hydroxylated α-cristobalite SiO2(101) with 4.9 single silanols per nm², reaction O-Hf(C5H5)(NMe2)2* → O-Hf(C5H5)(NMeCH2)* + HNMe2 (hydrogen transfer between ligands; following O-H* + HfCp(NMe2)3 → O-Hf(C5H5)(NMe2)2* + HNMe2; the grafted Hf is bonded to one O of the surface), 1.63 nm² supercell by r2SCAN+rVV10 → Bader charge of reacting Hf (TS) 2.40 e, Bader charge of reacting C (TS) -0.06 e, Bader charge of reacting H (TS) 0.34 e, Bader charge of reacting N (TS) -1.23 e